DFT results

- Pd₃Rh [I4/mmm, #139]: r2SCAN maximum local magnetic moment 1.32 μB, μ0M 0.51 T, magnitude of the spin polarization at the Fermi level 45 %, ferromagnetic stabilization energy relative to the lowest competing magnetic order 114 meV per magnetic atom
- CoZrGe [Pnma, #62]: r2SCAN modulus of rigidity (G) 84 GPa, elastic modulus 211 GPa